## bare Ru(0001) slab, reaction SiH(NMe2)3 → Si(NMe2)3* + H* (SiH(NMe2)3 = tris(dimethylamino)silane) at a full inhibitor layer of butanethiol (bound by BuSH → C4H9S* + ½ H2; 5.7 per nm²), less one molecule per cell,, lateral cell area: 1.57 nm²
optB88-vdW//r²SCAN+rVV10 results
remark: not checked against measurements; a higher saddle may lie on the way
E_TS − E(separated reactants): 2.25 eV
reaction barrier from the adsorbed state: 3.07 eV

## bare TiN(100), reaction MoCl5 → MoCl4* + Cl* at a full inhibitor layer of methanesulfonic acid (bound by MeSO3H → CH3SO3* + ½ H2; 5.6 per nm²), less one molecule per cell,, 1.78 nm² cell
r²SCAN+rVV10 results
remark: not checked against measurements; from a constrained structure, not a true saddle
E_TS − E(separated reactants): -1.21 eV
transition-state energy difference between the inhibited and uninhibited surfaces (inhibited − uninhibited, each at its best site): 4.42 eV

## (3 OH + 1 H₂O) per 4 top Ga atoms on GaN(0001), reaction O-H* + MoF6 → O-MoF5* + HF, lateral cell area: 1.05 nm²
ωB97M-V//r²SCAN+rVV10 results
remark: r2SCAN+rVV10 missed its lab check on barriers; a higher saddle may lie on the way; the polar slab has an unscreened field; the slab has a lower form
E_TS − E(separated reactants): -0.99 eV

## bare Rh(111) slab, reaction Ru(tmm)(CO)3 → C7H5O3Ru* + H* (by C-H scission; Ru(tmm)(CO)3 = tricarbonyl(trimethylenemethane)ruthenium) at a full inhibitor layer of (dimethylamino)trimethylsilane (bound by SiMe3(NMe2) → SiC5H14N* + ½ H2; 2.0 per nm²), less one molecule per cell,, lateral cell area: 0.99 nm²
rev-vdW-DF2//r²SCAN+rVV10 results
remark: not checked against measurements; its electronic state is in doubt; r2SCAN+rVV10's magnetism here may be an artefact
E_TS − E(separated reactants): -2.38 eV
transition-state energy difference between the inhibited and uninhibited surfaces (inhibited − uninhibited, each at its best site): 0.49 eV
final-state energy with products adsorbed, relative to reactants at infinite separation: -2.97 eV

## Cu₂O(100) model of the Cu native oxide, with 5.6 bridging OH sites per nm², reaction O-H* + HfCl4 → O-HfCl3* + HCl at a full inhibitor layer of bis(dimethylamino)dimethylsilane (bound by SiMe2(NMe2)2 + H* → SiC4H12N* + C2H7N; 1.4 per nm²), less one molecule per cell,, lateral cell area: 1.43 nm²
optB88-vdW//r²SCAN+rVV10 results
remark: not checked against measurements; from a constrained structure, not a true saddle; the true top may be higher
E_TS − E(separated reactants): -1.02 eV
reaction barrier from the adsorbed state: 0.65 eV
transition-state energy difference between the inhibited and uninhibited surfaces (inhibited − uninhibited, each at its best site): -0.34 eV

## bare W(110), reaction MoCp2H2 → MoH(C5H5)2* + H* (MoCp2H2 = bis(cyclopentadienyl)dihydridomolybdenum) at a full inhibitor layer of aniline (bound by aniline → C6H6N* + ½ H2; 2.7 per nm²), 1.48 nm² cell
r²SCAN+rVV10 results
remark: not checked against measurements; a higher saddle may lie on the way; from a constrained structure, not a true saddle; other bonds change too; the inhibitors move aside, over an unknown barrier; the top may be a constrained point on the way into the layer
E_TS − E(separated reactants): -0.02 eV
transition-state energy difference between the inhibited and uninhibited surfaces (inhibited − uninhibited, each at its best site): 5.04 eV

## amorphous HfO2 with 6.7 OH per nm², reaction HfCl4 → HfCl3* + Cl* at a full inhibitor layer of dichlorodimethylsilane (bound by SiMe2Cl2 + H* → SiC2H6Cl* + HCl; 3.3 per nm²), 1.19 nm² cell
r²SCAN+rVV10 results
remark: not checked against measurements; an unconfirmed saddle; one patch of a glass that a learned potential made
E_TS − E(separated reactants): 1.10 eV
reaction barrier from the adsorbed state: 1.78 eV
transition-state energy difference between the inhibited and uninhibited surfaces (inhibited − uninhibited, each at its best site): 3.37 eV

## a-SiO₂ with a surface OH coverage of 4.1 per nm², reaction [C2F3O2]* + HfCp(NMe2)3 → NMe2* + [C2F3O2]Hf(C5H5)(NMe2)2 (HfCp(NMe2)3 = (cyclopentadienyl)tris(dimethylamido)hafnium) at a full inhibitor layer of CF3COOH (bound by CF3COOH + OH* → C2O2F3* + H2O; 3.4 per nm²), less one molecule per cell,, lateral cell area: 1.45 nm²
r²SCAN+rVV10 results
remark: not checked against measurements; one patch of a glass that a learned potential made; the slab has a lower form
E_TS − E(separated reactants): 0.72 eV
reaction barrier from the adsorbed state: 1.52 eV
final-state energy with products adsorbed, relative to reactants at infinite separation: -1.50 eV
overall reaction energy, separated reactants to separated products: -0.82 eV

## bare Cu(111) slab, reaction [C4H9S]* + RuCpEt(CO)2 → Et* + [C4H9S]Ru(C5H5)(CO)2 (RuCpEt(CO)2 = dicarbonyl(cyclopentadienyl)(ethyl)ruthenium) at a full inhibitor layer of butanethiol (bound by BuSH → C4H9S* + ½ H2; 6.1 per nm²), less one molecule per cell,, lateral cell area: 1.48 nm²
optB88-vdW//r²SCAN+rVV10 results
remark: not checked against measurements; from a constrained structure, not a true saddle
E_TS − E(separated reactants): 3.78 eV
reaction barrier from the adsorbed state: 4.51 eV

## bare cubic TaN(100), distorted, reaction [C5H4N]* + HfCl4 → Cl* + [C5H4N]HfCl3* at a full inhibitor layer of pyridine (bound by pyridine → C5H4N* + ½ H2; 5.2 per nm²), lateral cell area: 1.54 nm²
optB88-vdW//r²SCAN+rVV10 results
remark: not checked against measurements; from a constrained structure, not a true saddle; the ideal slab's distortion is peculiar to this cell; the reference layer relaxed to a lower form
E_TS − E(separated reactants): 3.67 eV

## bare Mo(110) slab, reaction [C6H5N]H* + AlCl3 → [C6H5N]AlCl2* + HCl at a full inhibitor layer of aniline (bound by aniline → C6H6N* + ½ H2; 2.6 per nm²), lateral cell area: 1.54 nm²
optB88-vdW//r²SCAN+rVV10 results
remark: not checked against measurements; from a constrained structure, not a true saddle; the products lie above the transition state
E_TS − E(separated reactants): 0.25 eV

## hydroxylated (0001) face of hexagonal La₂O₃ at an areal OH density of 10.0 nm⁻², reaction O-H* + Ru(tmm)(CO)3 → O-Ru(CO)3(tmm·H)* (Ru(tmm)(CO)3 = tricarbonyl(trimethylenemethane)ruthenium), lateral cell area: 1.20 nm²
r²SCAN+rVV10 results
remark: this method missed its lab check on barriers; the saddle may be that of another motion; the slab has a lower form; the surface has many forms, and lower ones may exist
E_TS − E(separated reactants): 0.21 eV

## amorphous Al2O3 with 7.2 OH per nm², reaction O-H* + ZnEt2 → O-ZnEt* + C2H6 (ZnEt2 = diethylzinc) at a full inhibitor layer of aniline (bound by aniline + OH* → C6H6N* + H2O; 4.5 per nm²), less one molecule per cell,, 1.11 nm² cell
ωB97M-V//r²SCAN+rVV10 results
remark: not checked against measurements; one patch of a glass that a learned potential made; the slab has a lower form
E_TS − E(separated reactants): 0.25 eV
transition-state energy difference between the inhibited and uninhibited surfaces (inhibited − uninhibited, each at its best site): 0.82 eV
final-state energy with products adsorbed, relative to reactants at infinite separation: -1.42 eV
overall reaction energy, separated reactants to separated products: -1.54 eV

## amorphous MoO₃ with an OH density of 4.1 nm⁻², as a model of native Mo oxide, reaction MoCl5 → MoCl4* + Cl* at a full inhibitor layer of butylphosphonic acid (bound by BuPO3H2 + OH* → PC4H10O3* + H2O; 3.4 per nm²), lateral cell area: 1.46 nm²
rev-vdW-DF2//r²SCAN+rVV10 results
remark: not checked against measurements; a lower path may exist; a structure isn't fully relaxed; from a constrained structure, not a true saddle; may be too low, as electrons probably enter the slab's coarsely sampled conduction band; one patch of a glass that a learned potential made
E_TS − E(separated reactants): -0.24 eV
reaction barrier from the adsorbed state: 0.75 eV
transition-state energy difference between the inhibited and uninhibited surfaces (inhibited − uninhibited, each at its best site): 0.51 eV

## hydroxylated monoclinic ZrO2(-111), with 4.5 bridging OH per nm², carrying the product of Ru(chd)(CO)3 → Ru(chd)(CO)2* + CO, reaction Ru(chd)(CO)2* + H2 → RuH(CO)2(chd·H)*, lateral cell area: 1.33 nm²
rev-vdW-DF2//r²SCAN+rVV10 results
remark: not checked against measurements; other bonds change too; the reference surface relaxed to a lower form; the saddle may be that of another motion
E_TS − E(separated reactants): 0.72 eV

## β-Si3N4(0001) with 6.0 OH and 6.0 NH per nm², carrying the product of O-H* + Ru(EtCp)(dmpd) → O-Ru(EtCp)* + Hdmpd, reaction Ru(EtCp)* + H2 → RuH* + EtCpH, lateral cell area: 1.50 nm²
r²SCAN+rVV10 results
remark: not checked against measurements; a lower path may exist; the reference surface relaxed to a lower form; the slab has a lower form
E_TS − E(separated reactants): 0.90 eV